First-principles data

CoNiB in Fmmm, (110) surface, 3.6 Å film
functional: GGA-PBE
work function: 4.59 eV

Cd2NF in R-3m, (11-20) surface, 6.9 Å film
functional: PBEsol+D3(BJ)
work function: 4.54 eV